Simulation summary

Within RPBE on r2SCAN geometries, an Sb atom occupying an Nb site in amorphous Ni60Nb40 (mean over sites) (remark: not checked against measurements; a learned potential made the glass; only 1 site gave a value; sites were chosen for an easy hop of the host's atom) is found to have a binding energy to a neighbouring Nb vacancy (positive if they attract) of 0.03 eV and a barrier to hop into a neighbouring Nb vacancy of 0.44 eV. Within r2SCAN, an Bi atom occupying an Nb site in amorphous NbN (mean over sites) (remark: not checked against measurements; a learned potential made the glass; some hops differ from the host atom's; sites were chosen for an easy hop of the host's atom) is found to have a binding energy to a neighbouring Nb vacancy (positive if they attract) of 0.52 eV and an activation energy of the vacancy hop relative to Nb's own (barrier difference less binding) of -1.53 eV.